Formula  Case  Theory  Remark  Kinetic energy of the projectile (at 33.4 fs) [eV]  Kinetic energy of the projectile (at 67.3 fs) [eV]  Kinetic energy of the projectile (at 143.3 fs) [eV]  Kinetic energy of the projectile (at 212.4 fs) [eV]  Kinetic energy of the projectile (at 329.6 fs) [eV]  Kinetic energy of the projectile (at 405.4 fs) [eV]
dimerized Si₀.₅Ge₀.₅(100) (2×1) with one H adsorbed on every dimer atom  one impact of a neutral 25 eV Ar atom, θ = 0°, impact point 0.1 Å from the uppermost Si atom, impact parameter 0.50 Å to an H at +1.4 Å and 0.10 Å to an Si at 0 Å relative to the top, Ts = 0 K, depth positive below the highest host atom, negative above  r²SCAN molecular dynamics  one trajectory, not a mean  6.21  0.32  0.67  0.63  0.49  0.55